Computed values

r²SCAN gives Sc2Cu6Zn (P-3m1) a ħω_p (intraband, unscreened) of 4.76 eV, a ħω of the lowest plasmon of 12.46 eV, a −ε′/ε″ (633 nm) of 0.89, a fraction of incident sunlight absorbed by an opaque specimen of 32 %, a visible light transmittance of a 10 nm film of 36 % and a hyperbolic window width of 0.00 eV.